Computed values

At the r2SCAN+D3(BJ)-ATM level, MgO2Sr [P3121] shows a formation energy from the elements of -2.89 eV/atom. According to PET-OMat-S (machine-learned potential), BaCuGe [P-6m2] has a formation energy from the elements of -0.35 eV/atom. According to r2SCAN meta-GGA, Br5ClCs2Po [I4mm] has a formation energy from the elements of -1.48 eV/atom. At the r2SCAN+SOC level, As3GaIn3N [P3m1] shows a formation energy from the elements of -0.16 eV/atom.